NiZrTe [F-43m] / DFT (PBEsol) / formation energy: -0.37 eV per atom
CaBeSiO4 [No. 9] / r2SCAN meta-GGA / formation energy: -3.18 eV per atom
Zr2Te3I [No. 156] / rev-vdW-DF2 / formation energy: -0.87 eV per atom
AgZnScS3 [No. 160] / DFT (PBEsol) / formation energy: -1.09 eV per atom
PbCdF6 [R-3] / r2SCAN meta-GGA / formation energy: -2.24 eV per atom
Sr2IrH5 [I4mm] / r2SCAN meta-GGA / formation energy: -0.70 eV per atom
Rb2PtSe2 [Immm] / r2SCAN+rVV10 / formation energy: -1.06 eV per atom
CaMgTe2 [R-3m] / r2SCAN+rVV10 / formation energy: -1.44 eV per atom
KTl(CN)4 [Cmmm] / r2SCAN meta-GGA / formation energy: 0.39 eV per atom
K2BeSnS4 [I-42m] / r2SCAN+rVV10 / formation energy: -1.09 eV per atom
SrRh2O4 [No. 59] / r2SCAN meta-GGA / formation energy: -1.55 eV per atom
RuSi2P2 [No. 9] / r2SCAN meta-GGA / formation energy: -0.39 eV per atom
KCrSbO6 [No. 11] / r2SCAN meta-GGA / formation energy: -1.78 eV per atom
Li3Cu2Be [No. 12] / r2SCAN meta-GGA / formation energy: 0.04 eV per atom
BaGeN2 [No. 122] / r2SCAN meta-GGA / formation energy: -0.63 eV per atom
CsGa2H7 [No. 148] / r2SCAN+rVV10 / formation energy: -0.10 eV per atom
caesium disulfate [No. 8] / r2SCAN meta-GGA / formation energy: -1.78 eV per atom
Sr2Rh3As [No. 166] / DFT (PBE) / formation energy: -0.51 eV per atom
SrPtAs [No. 194] / r2SCAN+rVV10 / formation energy: -1.13 eV per atom
Pb2HgI6 [No. 2] / r2SCAN+rVV10 / formation energy: -0.58 eV per atom
SrCd2Si2 [I4/mmm] / r2SCAN meta-GGA / formation energy: -0.25 eV per atom
AgCdI3 [No. 9] / HSE06 hybrid DFT / formation energy: -0.60 eV per atom
cubic sodium tetraselenophosphate / r2SCAN meta-GGA / formation energy: -0.91 eV per atom
Cs6CdC48 [No. 65] / DFT (PBEsol) / formation energy: -0.05 eV per atom